First-principles data

GGA-PBE run on HfSi, (100)-cut slab, about 14 Å thick, with Zr for the outermost Hf finished: mean density of states in a window of roughly ±0.2 eV centred on E_F = 0.526 states/eV per atom
GGA-PBEsol run on Hf2TiN3(10-10) surface (P-3m1, No. 164), 5.4 Å film finished: mean density of states in a window of roughly ±0.2 eV centred on E_F = 0.433 states/eV per atom
r²SCAN run on W2Ta(10-10) surface (P-3m1, No. 164), 3.9 Å film finished: mean density of states in a window of roughly ±0.2 eV centred on E_F = 1.087 states/eV per atom
GGA-PBE run on CoAuSb4(110) surface (P2/m, No. 10), 6.3 Å film finished: mean density of states in a window of roughly ±0.2 eV centred on E_F = 0.466 states/eV per atom
LDA run on PdSi(100) surface (P4/nmm, No. 129), 13.6 Å film (remark: doubtful) finished: mean density of states in a window of roughly ±0.2 eV centred on E_F = 0.271 states/eV per atom
GGA-PBEsol run on TaSiC2(11-20) surface (R3m, No. 160), 9.6 Å film finished: mean density of states in a window of roughly ±0.2 eV centred on E_F = 0.253 states/eV per atom
GGA-PBE run on K (Im-3m, No. 229) finished: mean density of states in a window of roughly ±0.2 eV centred on E_F = 0.738 states/eV per atom, average v_F = 8.365 10⁵ m/s
GGA-PBEsol run on BaMn2P2, (101)-cut slab, about 11 Å thick, with Sb for the outermost P finished: mean density of states in a window of roughly ±0.2 eV centred on E_F = 0.680 states/eV per atom, spin polarisation of the electronic states near the Fermi level = -29.68 %, largest atomic spin magnetic moment = 2.722 Bohr magnetons